crystal; case; functional; remark; log10 of the uptake rate ratio of Ru(0001) to SiO₂ at 150 °C; log10 of the uptake rate ratio of Ru(0001) to SiO₂ at 250 °C; log10 of the uptake rate ratio of Ru(0001) to SiO₂ at 350 °C
clean Ru(0001) vs. amorphous SiO₂ with 4.1 OH/nm²; "initial uptake of (2,4-dimethylpentadienyl)(ethylcyclopentadienyl)ruthenium after the inhibitor bis(dimethylamino)dimethylsilane (100 Pa; a layer with a one-molecule gap in each cell wherever it stays), precursor pressure of 10 Pa"; transition-state theory on optB88-vdW//r2SCAN+rVV10 (no better than guessing on published processes); "r2SCAN+rVV10 missed its lab check on sticking probabilities; first steps on ideal surfaces, not a film's selectivity; one patch of a glass that a learned potential made; the slab has a lower form; this approach missed its lab check on selectivity; uptake on Ru(0001) may be too high; uptake on SiO2 is rough"; 9.0; 7.1; 5.8